When In2N (R-3m) is calculated with r2SCAN+rVV10 (remark: doubtful: it includes the strain energy of another functional's geometry), the formation energy is 0.14 eV per atom.

When YAg2GaS4 (I-4) is calculated with MS-B86bl, the formation energy is -0.79 eV per atom.

We ran optB88-vdW on Li2Ba2SbBi (P-6m2) and found that its formation energy is -1.04 eV per atom.

When Ti3W3Si4 (Amm2) is calculated with GAM (remark: doubtful: it includes the strain energy of another functional's geometry), the formation energy is -0.83 eV per atom.

We ran MS1 on Ti2NbIr9 (P-3m1) (remark: doubtful: it includes the strain energy of another functional's geometry) and found that its formation energy is -0.74 eV per atom.

We ran r2SCAN on Mo<sub>4</sub>Pt<sub>3</sub>Cu (Cmm2) and found that its formation energy is -0.21 eV per atom.

We ran optB88-vdW on In2AsAlSb4 (Pm) and found that its formation energy is 0.01 eV per atom.

We ran HSE06 on TiTaNb (P3m1) (remark: doubtful: it includes the strain energy of another functional's geometry) and found that its formation energy is 0.05 eV per atom.